Computed values

1. AlIn3N2As2 (space group #5): PET-OMAD-S (machine-learned potential) ΔE_f -0.21 eV/atom
2. BiNaSe2 (space group #160): PBEsol D_calc 4.835 g/cc, mean nearest-neighbor separation 2.730 Å, cell length a 4.911 Å, c lattice constant 19.23 Å, avg. NN distance at the Na site (4 neighbors) 2.886 Å; vs observed: BiNaSe2 (NaCl type, disordered cations, Fm-3m): density 6.4 g/cm³ (powder, pycnometer)
3. In6GaAs5Sb2 (space group #160): revPBE+D3(BJ) ΔE_f -0.08 eV/atom
4. Ni4YDySi4 (space group #123): PBE volume per atom 14.9 A^3/atom
5. TiZrPbSrO6 (space group #216), ε_biax = +3.6% in the (001) plane, all other strains zero: PBE (remark: doubtful) m_e* 0.78 m_0
6. Nb2LiNaO6 (space group #146), biaxial ε_∥ = +1.5%, (0001) plane: PW91 (remark: doubtful) harmonic average of the effective mass of holes over crystal directions 3.249 m_0
7. Ag5Cl4Br (space group #12), biaxial ε_∥ = -1.5%, (001) plane: PBEsol E_strain 1.248 meV/atom, direction-averaged in-plane stress σ_ip (positive for tension) -0.604 GPa
8. LaBi3O8 (space group Cm): MACE-MPA-0 (machine-learned potential) G_VRH 35.90 GPa, Young's modulus (Voigt–Reuss–Hill average) 93.65 GPa, Voigt-Reuss-Hill Poisson ratio ν_VRH 0.304, longitudinal sound velocity v_l (polycrystalline) 3.998 km s⁻¹, isotropic aggregate V_S 2.119 km s⁻¹, Debye temperature Θ_D from the average sound velocity 283.0 K